First-principles data

Formula; Symmetry; System; Method; Volume [Å3/atom]
RhZnCu4; F-43m; -; PET-MAD-S 1.6 (machine-learned potential); 12.4
TiPt4Al; Cmmm; +1% biaxial strain in the (001) plane; PET-MAD-S 1.6 (machine-learned potential); 15.3